Simulation summary

Crystal, Symmetry, Functional, Remark, Enthalpy of mixing ΔH_mix from the R-3m end members IrRh and PtRh [meV/atom]
monoclinic IrPtRh2, P2/m, BLYP, doubtful: it includes the strain energy of another functional's geometry, 27.19